[HSE06 on r²SCAN geometries] indium zinc oxide (amorphous, 2 In per 1 Zn), Zn atom (bonded to 4 O; 3.67 Å from the defect) at interstitial H (charge +1; as a hydroxyl; nearest metals Zn at 2.3 Å, In at 2.6 Å, In at 2.7 Å, In at 2.7 Å and In at 2.8 Å) (remark: such values missed their lab check; a learned potential made the glass; the structure isn't a minimum in HSE06): zinc-67 quadrupolar coupling C_Q = -24.7 MHz
[LAK on r²SCAN geometries] indium zinc oxide (amorphous, 1 In per 5 Zn), Zn atom (bonded to 4 O; 3.71 Å from the defect) at an O vacancy with one H 3.5 Å away (charge -1; as H on metal; the missing O was bonded to 1 In and 3 Zn; the metals nearest to the vacant site are In at 1.6 Å, Zn at 1.9 Å, Zn at 2.6 Å, Zn at 2.6 Å and Zn at 3.0 Å) (remark: such values missed their lab check; a learned potential made the glass; metals trap two of the electrons, and in HSE06 such forms are almost never as stable as charge +1; includes a lasting rearrangement of the glass): zinc-67 quadrupolar coupling C_Q = -23.7 MHz
[HSE06 on r²SCAN geometries] amorphous Ga-Zn oxide (Ga:Zn = 1:5), Zn atom (bonded to 4 O; 3.91 Å from the defect) at an O vacancy (charge +2; the missing O was bonded to 4 Zn; nearest metals Zn at 2.1 Å, Zn at 2.6 Å, Zn at 2.7 Å, Zn at 2.8 Å and Zn at 3.4 Å) (remark: such values missed their lab check; a learned potential made the glass): zinc-67 quadrupolar coupling C_Q = -8.0 MHz
[HSE06 on r²SCAN geometries] amorphous In-Zn oxide (In:Zn = 1:2), Zn atom (bonded to 4 O; 3.41 Å from the defect) at interstitial H (charge -1; as H on metal; nearest metals Zn at 1.9 Å, In at 1.9 Å, Zn at 1.9 Å, Zn at 3.2 Å and Zn at 3.2 Å) (remark: such values missed their lab check; a learned potential made the glass; usually not the lowest form at this charge; includes a lasting rearrangement of the glass; the sign means little, as η is near 1): zinc-67 quadrupolar coupling C_Q = -16.2 MHz
[HSE06 on r²SCAN geometries] amorphous In-Zn oxide (In:Zn = 1:3), Zn atom (with a share of the trapped electrons; neighbours O at 1.92 and 1.94 Å; nearest metal Zn at 2.39 Å; 1.74 Å from the defect) at an O vacancy with one H 3.9 Å away (charge -1; as H on metal; the missing O was bonded to 1 In and 3 Zn; the metals nearest to the vacant site are Zn at 1.5 Å, Zn at 1.7 Å, Zn at 1.8 Å, Zn at 2.6 Å and Zn at 2.9 Å) (remark: such values missed their lab check; a learned potential made the glass; metals trap two of the electrons, and in HSE06 such forms are almost never as stable as charge +1): zinc-67 quadrupolar coupling C_Q = 45.6 MHz, EFG asymmetry parameter η = 0.28
[LAK on r²SCAN geometries] amorphous In-Zn oxide (In:Zn = 1:1), Zn atom (bonded to 4 O; 3.58 Å from the defect) at an O vacancy holding one H (charge +1; as H on metal; the missing O was bonded to 1 In and 2 Zn; nearest metals Zn at 1.7 Å, Zn at 1.9 Å, In at 2.2 Å, Zn at 3.3 Å and Zn at 3.5 Å) (remark: such values missed their lab check; a learned potential made the glass): zinc-67 quadrupolar coupling C_Q = 23.6 MHz
[r2SCAN meta-GGA] gallium zinc oxide (amorphous, 1 Ga per 1 Zn), Zn atom (bonded to 4 O at 1.96 to 2.09 Å), undefected host, quenched structure no. 4 (remark: such values missed their lab check; a learned potential made the glass): zinc-67 quadrupolar coupling C_Q = 12.5 MHz, EFG asymmetry parameter η = 0.28
[LAK on r²SCAN geometries] gallium zinc oxide (amorphous, 1 Ga per 2 Zn), Zn atom (with a share of the trapped electrons; neighbours O at 1.94 and 1.97 Å; nearest metal Zn at 2.37 Å; 2.89 Å from the defect) at interstitial H (charge -1; as a hydroxyl; nearest metals Ga at 2.4 Å, Zn at 2.4 Å, Zn at 2.5 Å, Zn at 2.6 Å and Zn at 2.7 Å) (remark: such values missed their lab check; a learned potential made the glass; metals trap two of the electrons, and in HSE06 such forms are almost never as stable as charge +1): zinc-67 quadrupolar coupling C_Q = 43.8 MHz, EFG asymmetry parameter η = 0.46
[r2SCAN meta-GGA] amorphous mixed oxide of indium, gallium and zinc in the atomic proportions 1:1:4, Zn atom (bonded to 4 O; 3.01 Å from the defect) at interstitial H (charge -1; as H on metal; nearest metals Zn at 1.6 Å, Zn at 1.7 Å, In at 2.9 Å, In at 2.9 Å and Zn at 3.0 Å) (remark: such values missed their lab check; a learned potential made the glass; usually not the lowest form at this charge): zinc-67 quadrupolar coupling C_Q = 15.1 MHz, EFG asymmetry parameter η = 0.60
[r2SCAN meta-GGA] amorphous In-Ga-Zn oxide (In:Ga:Zn = 1:3:2), Zn atom (bonded to 5 O; 3.79 Å from the defect) at an O vacancy holding one H (charge -1; as H on metal; the missing O was bonded to 2 In, 1 Ga and 1 Zn; nearest metals Ga at 2.1 Å, In at 2.2 Å, Zn at 2.2 Å, In at 2.4 Å and Zn at 3.2 Å) (remark: such values missed their lab check; a learned potential made the glass; it may ionize in a larger cell; metals trap two of the electrons, and in HSE06 such forms are almost never as stable as charge +1): zinc-67 quadrupolar coupling C_Q = 26.3 MHz, EFG asymmetry parameter η = 0.35
[HSE06 on r²SCAN geometries] amorphous Ga-Zn oxide (Ga:Zn = 2:1), Zn atom (bonded to 4 O; 3.96 Å from the defect) at an O vacancy (charge +2; the missing O was bonded to 2 Ga and 1 Zn; nearest metals Zn at 2.2 Å, Ga at 2.7 Å, Ga at 3.3 Å, Ga at 3.5 Å and Zn at 3.5 Å) (remark: such values missed their lab check; a learned potential made the glass; the sign means little, as η is near 1): zinc-67 quadrupolar coupling C_Q = 29.7 MHz
[r2SCAN meta-GGA] amorphous mixed oxide of indium, gallium and zinc in the atomic proportions 1:4:1, Zn atom (bonded to 4 O; to 5 O without the defect; 2.39 Å from the defect) at an O vacancy (charge +2; the missing O was bonded to 2 Ga and 1 Zn; nearest metals Ga at 2.3 Å, Zn at 2.4 Å, Ga at 2.6 Å, Ga at 3.5 Å and Ga at 3.6 Å) (remark: such values missed their lab check; a learned potential made the glass): zinc-67 quadrupolar coupling C_Q = 32.9 MHz, EFG asymmetry parameter η = 0.50
[HSE06 on r²SCAN geometries] amorphous In-Ga-Zn oxide (In:Ga:Zn = 2:1:3), Zn atom (bonded to 5 O at 1.99 to 2.22 Å), defect-free, quenched sample 3 (remark: such values missed their lab check; a learned potential made the glass): zinc-67 quadrupolar coupling C_Q = 10.2 MHz
[HSE06 on r²SCAN geometries] amorphous mixed oxide of indium, gallium and zinc in the atomic proportions 3:2:1, Zn atom (bonded to 4 O; 3.39 Å from the defect) at an O vacancy holding one H (charge -1; as H on metal; the missing O was bonded to 2 In and 1 Ga; nearest metals In at 1.9 Å, In at 2.1 Å, Ga at 2.4 Å, Ga at 3.3 Å and Ga at 3.4 Å) (remark: such values missed their lab check; a learned potential made the glass; it may ionize in a larger cell; metals trap two of the electrons, and in HSE06 such forms are almost never as stable as charge +1): zinc-67 quadrupolar coupling C_Q = 7.5 MHz
[HSE06 on r²SCAN geometries] amorphous mixed oxide of indium, gallium and zinc in the atomic proportions 2:1:1, Zn atom (neighbours O at 1.94, 2.06 and 2.13 Å; H at 1.61 Å; nearest metal Zn at 2.83 Å; 1.61 Å from the defect) at an O vacancy with one H 2.1 Å away (charge -1; as H on metal; the missing O was bonded to 2 Ga and 1 Zn; the metals nearest to the vacant site are Ga at 1.6 Å, Zn at 1.9 Å, Ga at 1.9 Å, Ga at 2.7 Å and Zn at 3.4 Å) (remark: such values missed their lab check; a learned potential made the glass; it may ionize in a larger cell; metals trap two of the electrons, and in HSE06 such forms are almost never as stable as charge +1; the sign means little, as η is near 1): zinc-67 quadrupolar coupling C_Q = -34.6 MHz, EFG asymmetry parameter η = 0.88
[r2SCAN meta-GGA] amorphous mixed oxide of indium, gallium and zinc in the atomic proportions 1:3:6, Zn atom (bonded to 4 O; 3.46 Å from the defect) at an O vacancy (charge 0; the missing O was bonded to 1 Ga and 3 Zn; nearest metals Zn at 1.5 Å, Ga at 1.6 Å, Zn at 2.0 Å, Zn at 2.7 Å and Zn at 3.5 Å) (remark: such values missed their lab check; a learned potential made the glass): zinc-67 quadrupolar coupling C_Q = 14.0 MHz, EFG asymmetry parameter η = 0.82